DFT results

PBEsol predicts that Au2PdSn2Sb (space group No. 115) has an atomic volume of 22.7 Å³ per atom.
LDA predicts that cubic Ni4N has a near-Fermi-level density of states (DOS, window half-width ≈ 0.2 eV) of 1.550 states/eV per atom, a spin polarization P close to the Fermi level of -32.45 % and a largest single-site spin moment (m_max) of 0.560 μ_B.